formula, symmetry, case, method, remark, result
InGa2Al2P5, Pm, -, MACE-MPA-0+D3(BJ) (machine-learned potential), -, K0 87 GPa
TaNb3As4P4, Cm, -, DFT (PBE), -, calculated band-gap energy 0.00 eV
LiMgAg2, P4/mmm, -, DFT (PBE), doubtful: the cell and its end members may not have kept one structure, mixing energy relative to MgAg and LiAg in the Pm-3m structure 3.502 meV atom⁻¹
CoNiSi2(100), P2_1, film thickness 4.4 Å, DFT (PBEsol), -, average nearest-neighbor distance 2.267 Å; film thickness measured between the outermost atomic centers 2.810 Å; shortest interatomic distance d_min 2.247 Å